Calculated properties

amorphous As25Sb14Se61 | r2SCAN+rVV10 (remark: a learned potential made the glass) | phonon heat capacity Cv(500 K) in the harmonic approximation 0.292 J/(g K) | phonon heat capacity Cv(600 K) in the harmonic approximation 0.294 J/(g K)